Calculated properties

According to WC, CdCuSi2P4 [I-4] (remark: doubtful: it includes the strain energy of another functional's geometry) has an energy of mixing from CuSiP2 and CdSiP2 in the I-42d structure of 32.22 meV/atom.